* C10H16Cl5Cu3N4Se2 (space group C2/c, no. 15): r²SCAN+rVV10 theoretical smallest direct gap 0.75 eV
* Rb2Ta3MoO12 (space group R-3m, no. 166): r2SCAN theoretical Eg (with SOC) 0.00 eV